Computed values

tantalum carbide (space group Fm3̄m, no. 225), isolated 0.47 nm thick (110) slab, 3-atomic-layer film with current flowing along [001] at 300 K
functional: RPBE on rescaled r²SCAN geometries
remark: not checked against measurements
conductance per unit width in the ballistic limit: 3.68 G₀/nm
conductance per unit cross-section in the ballistic limit: 0.598 ×10¹⁵ S/m²
Sharvin conductance per unit area relative to the bulk value: 0.644
relative conductivity σ/σ_bulk (constant-τ approximation, same τ for both): 0.279
G↑/(G↑ + G↓) in the ballistic limit (↑ = majority spin): 48 %

PtAl (space group P2₁3, no. 198), isolated 0.73 nm thick (100) slab, 6 atomic layers, Al/Pt termination on both surfaces, each cut 0.92 Å above the next Al/Pt layer, ordered H adlayer on the top surface at 4.2 atoms/nm², T = 300 K, transport along the lower-conductance in-plane <100> direction
functional: PBEsol + non-self-consistent spin-orbit coupling on rescaled r²SCAN geometries
remark: not checked against measurements
ballistic conductance per unit width at E − EF = -0.2 eV: 3.17 G₀/nm
ballistic conductance per unit width at E − EF = -0.1 eV: 2.76 G₀/nm
ballistic conductance per unit width at E − EF = +0.1 eV: 3.91 G₀/nm
ballistic conductance per unit width at E − EF = +0.2 eV: 4.38 G₀/nm

platinum dialuminide (space group Fm3̄m, no. 225), isolated 2.29 nm thick (110) slab, 11-atomic-layer film with current flowing along [11̄0] at 300 K
functional: RPBE on rescaled r²SCAN geometries
remark: not checked against measurements
conductance per unit width in the ballistic limit: 20.1 G₀/nm
conductance per unit cross-section in the ballistic limit: 0.668 ×10¹⁵ S/m²
Sharvin conductance per unit area relative to the bulk value: 0.772
relative conductivity σ/σ_bulk (constant-τ approximation, same τ for both): 0.607

OsAl (space group Pm3̄m, no. 221), isolated 0.45 nm thick (100) slab, 3-atomic-layer slab, Al termination on both surfaces, 300 K, current ∥ [011]
functional: RPBE on rescaled r²SCAN geometries
remark: not checked against measurements; the relaxation wasn't fully converged
ballistic conductance per unit width at E − EF = -0.2 eV: 3.36 G₀/nm
ballistic conductance per unit width at E − EF = -0.1 eV: 3.51 G₀/nm
ballistic conductance per unit width at E − EF = +0.1 eV: 3.01 G₀/nm
ballistic conductance per unit width at E − EF = +0.2 eV: 3.10 G₀/nm

cobalt monosilicide (space group P2₁3, no. 198), isolated 0.66 nm thick (100) slab, 12 atomic layers, Co/Si termination on both surfaces, each cut 0.87 Å above the next Co/Si layer, ordered Cl adlayer on the top surface at 5.2 atoms/nm², T = 300 K, transport along the lower-conductance in-plane <100> direction
functional: r2SCAN
remark: not checked against measurements; a lower magnetic state may have been missed; magnetic here, unlike the bulk, perhaps spuriously; functionals differ widely on its moments; very sensitive to the Fermi level
conductance per unit width in the ballistic limit: 1.31 G₀/nm
conductance per unit cross-section in the ballistic limit: 0.154 ×10¹⁵ S/m²
Sharvin conductance per unit area relative to the bulk value: 2.34
relative conductivity σ/σ_bulk (constant-τ approximation, same τ for both): 2.41
G↑/(G↑ + G↓) in the ballistic limit (↑ = majority spin): 73 %
ballistic conductance normalized to the clean-film value in the same crystallographic direction: 0.407

TaN (space group Fm-3m), free-standing 3.08 nm thick (100) film, 14 atomic layers, 300 K, current along [001]
functional: RPBE on rescaled r²SCAN geometries
remark: not checked against measurements; partly reconstructed from the ideal cut
conductance per unit width in the ballistic limit: 50.9 G₀/nm
conductance per unit cross-section in the ballistic limit: 1.27 ×10¹⁵ S/m²
Sharvin conductance per unit area relative to the bulk value: 0.874
relative conductivity σ/σ_bulk (constant-τ approximation, same τ for both): 0.765

ruthenium aluminide (space group Pm3̄m, no. 221), isolated 1.12 nm thick (111) slab, thickness 13 atomic layers, two Al-terminated surfaces, plus an ordered top-side F adlayer, areal density 6.5 at./nm², T = 300 K, I ∥ [12̄1]
functional: RPBE on rescaled r²SCAN geometries
remark: not checked against measurements
conductance per unit width in the ballistic limit: 10.9 G₀/nm
conductance per unit cross-section in the ballistic limit: 0.747 ×10¹⁵ S/m²
Sharvin conductance per unit area relative to the bulk value: 0.561
relative conductivity σ/σ_bulk (constant-τ approximation, same τ for both): 0.283
ballistic conductance normalized to the clean-film value in the same crystallographic direction: 1.09

ScAl (space group Pm3̄m, no. 221), isolated 1.85 nm thick (111) slab, 19-atomic-layer slab, Al termination on both surfaces, 300 K, current ∥ [101̄]
functional: PBEsol on rescaled r²SCAN geometries
remark: not checked against measurements
ballistic conductance per unit width at E − EF = -0.2 eV: 6.58 G₀/nm
ballistic conductance per unit width at E − EF = -0.1 eV: 6.47 G₀/nm
ballistic conductance per unit width at E − EF = +0.1 eV: 4.72 G₀/nm
ballistic conductance per unit width at E − EF = +0.2 eV: 5.92 G₀/nm

Co (space group P63/mmc), free-standing 3.96 nm thick (0001) film, 20 atomic layers, 300 K, current along [1-100]
functional: RPBE on rescaled PBEsol geometries
remark: not checked against measurements
ballistic conductance per unit width at E − EF = -0.2 eV: 51.8 G₀/nm
ballistic conductance per unit width at E − EF = -0.1 eV: 53.5 G₀/nm
ballistic conductance per unit width at E − EF = +0.1 eV: 55.8 G₀/nm
ballistic conductance per unit width at E − EF = +0.2 eV: 58.2 G₀/nm

zirconium disilicide (space group Cmcm, no. 63), isolated 1.1 nm thick (001) slab, 6-atomic-layer film with current flowing along [100] at 300 K
functional: PBEsol + non-self-consistent spin-orbit coupling on rescaled r²SCAN geometries
remark: not checked against measurements
conductance per unit width in the ballistic limit: 4.78 G₀/nm
conductance per unit cross-section in the ballistic limit: 0.339 ×10¹⁵ S/m²
Sharvin conductance per unit area relative to the bulk value: 1.00
relative conductivity σ/σ_bulk (constant-τ approximation, same τ for both): 0.838

hafnium nitride (space group Fm3̄m, no. 225), isolated 0.45 nm thick (100) slab, 2-atomic-layer film with current flowing along [001] at 300 K
functional: r2SCAN
remark: not checked against measurements
conductance per unit width in the ballistic limit: 7.31 G₀/nm
conductance per unit cross-section in the ballistic limit: 1.26 ×10¹⁵ S/m²
Sharvin conductance per unit area relative to the bulk value: 1.17
relative conductivity σ/σ_bulk (constant-τ approximation, same τ for both): 0.815

nickel (space group Fm3̄m, no. 225), isolated 1.2 nm thick (111) slab, 6-atomic-layer film with current flowing along [12̄1] at 300 K
functional: r²SCAN on rescaled PBEsol geometries
remark: not checked against measurements
conductance per unit width in the ballistic limit: 21.9 G₀/nm
conductance per unit cross-section in the ballistic limit: 1.41 ×10¹⁵ S/m²
Sharvin conductance per unit area relative to the bulk value: 0.838
relative conductivity σ/σ_bulk (constant-τ approximation, same τ for both): 0.913
G↑/(G↑ + G↓) in the ballistic limit (↑ = majority spin): 38 %

purple plague (space group Fm3̄m, no. 225), isolated 0.5 nm thick (100) slab, 3-atomic-layer slab, Al termination on both surfaces, 300 K, current ∥ [011]
functional: PBEsol on rescaled r²SCAN geometries
remark: not checked against measurements
conductance per unit width in the ballistic limit: 7.18 G₀/nm
conductance per unit cross-section in the ballistic limit: 1.11 ×10¹⁵ S/m²
Sharvin conductance per unit area relative to the bulk value: 1.55
relative conductivity σ/σ_bulk (constant-τ approximation, same τ for both): 1.26

osmium (space group P6₃/mmc, no. 194), isolated 0.65 nm thick (0001) slab, 3 atomic planes, ordered array of 7.7 H adatoms per nm² on the upper surface, at 300 K, current flow in the [112̄0] direction
functional: RPBE on rescaled r²SCAN geometries
remark: not checked against measurements
ballistic conductance per unit width at E − EF = -0.2 eV: 8.76 G₀/nm
ballistic conductance per unit width at E − EF = -0.1 eV: 9.51 G₀/nm
ballistic conductance per unit width at E − EF = +0.1 eV: 10.5 G₀/nm
ballistic conductance per unit width at E − EF = +0.2 eV: 10.9 G₀/nm